gaseous TeO2Cl (name: chlorodioxotellurium) was studied in ωB97M-V//ωB97X-D3(BJ), where its change in the cation's energy on relaxing from the neutral's geometry (the cation is rearranged) equals -1.29 eV and its change in the anion's energy on relaxing from the neutral's geometry equals -0.38 eV. Within ωB97M-V//ωB97X-D3(BJ), gaseous MnH (name: manganese monohydride) (remark: a ground state's spin is unsure) is found to have a change in the cation's energy on relaxing from the neutral's geometry of -0.10 eV and a change in the anion's energy on relaxing from the neutral's geometry of 0.00 eV. gaseous Cu(nacnac)(CO) (name: carbonyl(N,N'-dimethyl-2,4-pentanediiminato)copper) was studied in ωB97M-V//ωB97X-D3(BJ), where its change in the cation's energy on relaxing from the neutral's geometry equals -0.12 eV. Within ωB97M-V//ωB97X-D3(BJ), gaseous IrCp(CO) (name: carbonyl(cyclopentadienyl)iridium) (remark: a ground state's spin is unsure) is found to have a change in the cation's energy on relaxing from the neutral's geometry of -0.32 eV and a change in the anion's energy on relaxing from the neutral's geometry of -0.22 eV.